Simulation summary

[r²SCAN+rVV10 with HSE06 band edges] CaCd2P2(0001)/MgO2H2(0001) stack: valence band offset Ev(CaCd2P2) − Ev(MgO2H2) = 3.42 eV, conduction band offset Ec(CaCd2P2) − Ec(MgO2H2) = -1.51 eV
[r²SCAN+rVV10 with HSE06 band edges] cubic cadmium selenide (110)/lanthanum zirconate (110) stack: valence band offset Ev(CdSe) − Ev(La2Zr2O7) = 1.38 eV, conduction band offset Ec(CdSe) − Ec(La2Zr2O7) = -2.78 eV
[r²SCAN+rVV10 with HSE06 band edges] Mg2NF(101)/lithium peroxide (0001) stack: valence band offset Ev(Mg2NF) − Ev(LiO) = 0.312 eV, conduction band offset Ec(Mg2NF) − Ec(LiO) = -0.377 eV
[r²SCAN+rVV10 with HSE06 band edges] I4/mmm CaO2(001) on P21/c TaON(11-1): valence band offset Ev(CaO2) − Ev(TaON) = -0.181 eV, conduction band offset Ec(CaO2) − Ec(TaON) = 1.85 eV